Simulation summary

## NpAl2 (space group Fd-3m), Sr substituting for Np, 12.5% Sr
DFT (PBEsol) results
near-Fermi-level density of states (DOS, window half-width ≈ 0.4 eV): 1.780 states/eV per atom
spin polarization near the Fermi level: 68.52 %
total magnetization of the cell: 29.94 μB
largest local magnetic moment (spin contribution): 3.728 μB

## IrRh2Pt (space group P4/mmm), Mn substituting for Rh, 1 in 16
DFT (r2SCAN) results
near-Fermi-level density of states (DOS, window half-width ≈ 0.4 eV): 1.118 states/eV per atom
spin polarization near the Fermi level: 0.14 %
largest local magnetic moment (spin contribution): 3.827 μB

## Sc5PtAu4 (space group P4/mmm), Mg substituting for Sc (site 2 of 3), 1 in 20
r2SCAN+SOC results
near-Fermi-level density of states (DOS, window half-width ≈ 0.4 eV): 0.656 states/eV per atom

## Co1 O2 Pt1 (space group R-3m), Zn at the Co position (ZnCo), 1 in 7
DFT (PBEsol) results
near-Fermi-level density of states (DOS, window half-width ≈ 0.4 eV): 0.601 states/eV per atom

## C3 N4 Ti7 (space group R-3m), B at the N position (BN) (site 2 of 2), 25% B
DFT (r2SCAN) results
near-Fermi-level density of states (DOS, window half-width ≈ 0.4 eV): 0.334 states/eV per atom

## Hf3Rh2NiInAl2 (space group Cm), neutral Al-on-Rh antisite, 27-atom cell
DFT (r2SCAN) results
near-Fermi-level density of states (DOS, window half-width ≈ 0.4 eV): 0.370 states/eV per atom

## C2 Ge7 Sn3 (space group Cm), Sb at the Sn position (SbSn) (site 1 of 3), 1 in 9
SCAN+rVV10 results
near-Fermi-level density of states (DOS, window half-width ≈ 0.4 eV): 0.172 states/eV per atom

## Ti3Cu2O (space group P4132)
r2SCAN+rVV10 results
near-Fermi-level density of states (DOS, window half-width ≈ 0.4 eV): 0.905 states/eV per atom

## VCr3Rh20 (space group Fmm2)
DFT (PBEsol) results
near-Fermi-level density of states (DOS, window half-width ≈ 0.4 eV): 1.137 states/eV per atom
highest Gamma-point phonon wavenumber of the calculated cell: 275.0 cm⁻¹
formation energy referenced to the P-62m phases of CrRh5 and VRh5: -1.282 meV per atom

## Al1 Pd2 (space group Pnma), Au at the Al position (AuAl), 1 in 8
v2-sregTM results
near-Fermi-level density of states (DOS, window half-width ≈ 0.4 eV): 0.369 states/eV per atom

## As4 Ca1 Li2 Zr1 (space group P4mm), Mg at the Li position (MgLi), 25% Mg
SCAN results
near-Fermi-level density of states (DOS, window half-width ≈ 0.4 eV): 0.234 states/eV per atom

## Sc4 Si1 Zn3 (space group R-3m)
hybrid DFT (HSE06) results
near-Fermi-level density of states (DOS, window half-width ≈ 0.4 eV): 0.463 states/eV per atom

## Ba8 Pd2 Pt3 (space group C2/m), neutral Pt vacancy (VPt) (site 1 of 2), 26-atom cell
DFT (r2SCAN) results
near-Fermi-level density of states (DOS, window half-width ≈ 0.4 eV): 0.517 states/eV per atom

## In3 Sc12 Sn1 (space group P4/mmm), Cd at the In position (CdIn) (site 1 of 2), 1 in 6
DFT (LDA) results
near-Fermi-level density of states (DOS, window half-width ≈ 0.4 eV): 1.500 states/eV per atom

## C1 N7 V2 W6 (space group P3m1)
r2SCAN-L results
near-Fermi-level density of states (DOS, window half-width ≈ 0.4 eV): 0.459 states/eV per atom

## Ni7 Pd1 Pt8 (space group C2/m), far pair
r2SCAN+rVV10 results
near-Fermi-level density of states (DOS, window half-width ≈ 0.4 eV): 0.986 states/eV per atom
spin polarization near the Fermi level: -52.28 %
total magnetization of the cell: 19.68 μB
largest local magnetic moment (spin contribution): 1.033 μB